Calculated properties

## MgInGaTe4 [R3m]
r²SCAN results
total magnetic moment per atom: 0.00 μB per atom

## AlCrLiO7V [C2, monoclinic]
r²SCAN results
remark: the magnetic order is undecided
total magnetic moment per atom: 0.09 μB per atom